DFT results

Task: estimate the r²SCAN result for Ca2VO4 (Cmce) (remark: the magnetic order is undecided).
Answer: maximum local moment m_max 0.77 μB, magnetic polarization J 0.14 T, magnitude of the spin polarisation P at the Fermi energy 100 % and magnetic energy difference ΔE = E_other − EFM (lowest-energy other order) 0.0 meV per magnetic atom

Task: estimate the r²SCAN result for Cs2TlFeF6 (#225).
Answer: maximum local moment m_max 4.01 μB, magnetic polarization J 0.00 T and magnetic energy difference ΔE = E_other − EFM (lowest-energy other order) -5 meV per magnetic atom

Q: What does r²SCAN give for CdNiVO4 (#74)?
A: The maximum local moment m_max is 1.60 μB, the magnetic polarization J is 0.44 T and the magnetic energy difference ΔE = E_other − EFM (lowest-energy other order) is 5 meV per magnetic atom.

Task: estimate the r²SCAN result for PbMnO3 (Pnnm).
Answer: maximum local moment m_max 2.41 μB, magnetic polarization J 0.00 T and magnetic energy difference ΔE = E_other − EFM (lowest-energy other order) -132 meV per magnetic atom